DFT results

| Formula | System | Functional | Remark | Nearest-neighbour Br–Hf distance, charge state -1 [Å] | Distance of the Br atom from the lattice site, charge -1 [Å] | Nearest-neighbour Br–Hf distance, charge state -2 [Å] | Distance of the Br atom from the lattice site, charge -2 [Å] |
|---|---|---|---|---|---|---|---|
| t-hafnia | bromine-for-oxygen substitution | DFT (r2SCAN) | this charge state isn't settled | 2.53 | 0.41 | 2.50 | 0.45 |